First-principles data

Crystal, Symmetry, Functional, Remark, Result
ordered Cd₀.₆Zn₀.₄Se₀.₂Te₀.₈, I4̄m2, SG4, without LO-TO splitting, top zone-centre optical mode 192 cm-1
Hg₂SnMgS₄, Cm, HISS, doubtful, calculated bandgap energy 1.11 eV
SnCdSeO₆, P312, DFT-LDA, -, VRH shear modulus G 55.40 GPa; E_Hill 146.1 GPa; elastic tensor component C11 284.1 GPa; elastic tensor component C12 142.7 GPa; elastic tensor component C13 74.32 GPa
AgCu₂Ba₃O₆, C2/m, MACE-MPA-0 (machine-learned potential), -, formation energy -1.66 eV/atom